DFT results

bare Si0.5Ge0.5(100), with buckled dimers (p(2×2)), one impact of a neutral 50 eV Ar atom, incident along the normal, aimed at a point 0.1 Å from the highest atom, which is Ge, on a line that passes 0.09 Å from Ge at the top and 1.84 Å from Ge 1.7 Å below the top, slab at 0 K, depths below the host's highest atom, negative above it by r²SCAN molecular dynamics (remark: one trajectory, not a mean) → distance from the projectile to the nearest atom at 0.8 fs 3.87 Å, distance from the projectile to the nearest atom at 5 fs 3.22 Å, distance from the projectile to the nearest atom at 9.2 fs 2.57 Å, distance from the projectile to the nearest atom at 13.5 fs 1.93 Å, distance from the projectile to the nearest atom at 18.2 fs 1.36 Å, distance from the projectile to the nearest atom at 19.3 fs 1.31 Å
hydroxylated m-HfO2(-111) slab, 2.3 OH nm⁻² terminal and 2.3 OH nm⁻² bridging, after exchanging 3.1 OH per nm² for Cl, one impact of a neutral 25 eV Ar atom, normally incident, aimed 0.33 Å from Hf at depth 1.4 Å and 1.66 Å from O at depth 0.9 Å, substrate temperature 0 K, depths relative to the highest substrate atom, negative above it by r²SCAN molecular dynamics (remark: one trajectory, not a mean) → distance from the projectile to the nearest atom at 38 fs 2.05 Å, distance from the projectile to the nearest atom at 47 fs 2.83 Å, distance from the projectile to the nearest atom at 56 fs 2.97 Å, distance from the projectile to the nearest atom at 65 fs 3.05 Å, distance from the projectile to the nearest atom at 83 fs 3.53 Å, distance from the projectile to the nearest atom at 92 fs 3.96 Å
bare amorphous Al2O3, one impact of a neutral 5 eV H atom, normally incident, aimed 0.79 Å from O at depth 0.6 Å and 0.88 Å from Al at depth 1.2 Å, substrate temperature 0 K, depths relative to the highest substrate atom, negative above it by r²SCAN molecular dynamics (remark: one trajectory, not a mean; a learned potential made the glass) → distance from the projectile to the nearest atom at 0.3 fs 2.82 Å, distance from the projectile to the nearest atom at 2.3 fs 2.22 Å, distance from the projectile to the nearest atom at 4.3 fs 1.65 Å, distance from the projectile to the nearest atom at 6.4 fs 1.18 Å, distance from the projectile to the nearest atom at 9.1 fs 0.95 Å, distance from the projectile to the nearest atom at 10.1 fs 0.97 Å
Br-terminated Si(100)-(2×1) (one Br per dimer atom), one impact of a neutral 25 eV Ar atom, impact along the surface normal, aimed at 0.1 Å from the centre of the broadest gap between the top-lying atoms, b = 1.90 Å relative to Si 1.2 Å below the top and b = 0.15 Å relative to Si 2.5 Å below the top, slab at 0 K, depths from the host's highest atom, sign negative above it by r²SCAN molecular dynamics (remark: one trajectory, not a mean) → distance from the projectile to the nearest atom at 37.5 fs 2.87 Å, distance from the projectile to the nearest atom at 43.6 fs 2.61 Å, distance from the projectile to the nearest atom at 62.7 fs 1.62 Å, distance from the projectile to the nearest atom at 75.9 fs 2.37 Å, distance from the projectile to the nearest atom at 241.4 fs 2.84 Å, distance from the projectile to the nearest atom at 400 fs 3.10 Å
bare W(100), one impact of a neutral 25 eV He atom, incident along the normal, on a line that passes 1.63 Å from W at the top and 1.06 Å from W 1.5 Å below the top, slab at 0 K, depths below the host's highest atom, negative above it by r²SCAN molecular dynamics (remark: one trajectory, not a mean) → distance from the projectile to the nearest atom at 379.9 fs 1.57 Å
single layer of WSe2, one impact of a neutral 25 eV Ar atom, normally incident, impact parameters 0.51 Å (Se, at the top) and 1.48 Å (W, 1.7 Å below the top), 0 K, depth zero at the highest host atom, positive inward, negative outward by r²SCAN molecular dynamics (remark: one trajectory, not a mean) → distance from the projectile to the nearest atom at 1.2 fs 3.85 Å, distance from the projectile to the nearest atom at 7.1 fs 3.21 Å, distance from the projectile to the nearest atom at 13 fs 2.58 Å, distance from the projectile to the nearest atom at 19.3 fs 1.97 Å, distance from the projectile to the nearest atom at 27.1 fs 1.60 Å, distance from the projectile to the nearest atom at 28.8 fs 1.64 Å
reconstructed amorphous SiO2 with F, one impact of a neutral 25 eV F atom, normally incident, aimed 0.56 Å from F at depth 1.4 Å and 0.92 Å from Si at depth 2.3 Å, substrate temperature 0 K, depths relative to the highest substrate atom, negative above it by r²SCAN molecular dynamics (remark: one trajectory, not a mean; a learned potential made the glass) → distance from the projectile to the nearest atom at 41.7 fs 1.87 Å, distance from the projectile to the nearest atom at 100.2 fs 1.74 Å, distance from the projectile to the nearest atom at 143.5 fs 1.63 Å, distance from the projectile to the nearest atom at 160.8 fs 1.57 Å, distance from the projectile to the nearest atom at 220.7 fs 1.61 Å
single layer of WS2, one impact of a neutral 5 eV Cl atom, normally incident, impact parameters 0.49 Å (S, at the top) and 1.42 Å (W, 1.6 Å below the top), 0 K, depth zero at the highest host atom, positive inward, negative outward by r²SCAN molecular dynamics (remark: one trajectory, not a mean) → distance from the projectile to the nearest atom at 1.3 fs 3.71 Å, distance from the projectile to the nearest atom at 13 fs 3.09 Å, distance from the projectile to the nearest atom at 24.4 fs 2.47 Å, distance from the projectile to the nearest atom at 36.1 fs 1.89 Å, distance from the projectile to the nearest atom at 44.6 fs 1.72 Å, distance from the projectile to the nearest atom at 70.2 fs 2.21 Å
free sheet of graphene, one impact of a neutral 15 eV Ar atom, incident along the normal, aimed at a point 0.1 Å from the middle of the widest gap between the top atoms, on a line that passes 1.32 Å from C at the top and 1.36 Å from C at the top, slab at 0 K, depths below the host's highest atom, negative above it by r²SCAN molecular dynamics (remark: one trajectory, not a mean) → distance from the projectile to the nearest atom at 1.3 fs 3.45 Å, distance from the projectile to the nearest atom at 9 fs 2.86 Å, distance from the projectile to the nearest atom at 16.9 fs 2.34 Å, distance from the projectile to the nearest atom at 27.4 fs 2.07 Å, distance from the projectile to the nearest atom at 32.5 fs 2.16 Å, distance from the projectile to the nearest atom at 63.7 fs 3.42 Å
reconstructed adsorbate-free β-Si3N4(0001), one impact of a neutral 50 eV Ar atom, angle of incidence 55° (normal = 0°), 0.82 Å from N 0.5 Å below the top and 1.53 Å from Si 1.9 Å below the top, 0 K, depth below the topmost host atom, negative for positions above it by r²SCAN molecular dynamics (remark: one trajectory, not a mean) → distance from the projectile to the nearest atom at 0.8 fs 3.85 Å, distance from the projectile to the nearest atom at 5 fs 3.59 Å, distance from the projectile to the nearest atom at 9.2 fs 3.31 Å, distance from the projectile to the nearest atom at 13.4 fs 3.14 Å, distance from the projectile to the nearest atom at 17.6 fs 3.09 Å, distance from the projectile to the nearest atom at 21.7 fs 2.73 Å